r2SCAN+D3(BJ) gives a sheet of NbSe2Cl2 (space group P-1) (2 layers) an electron affinity of 4.1 eV.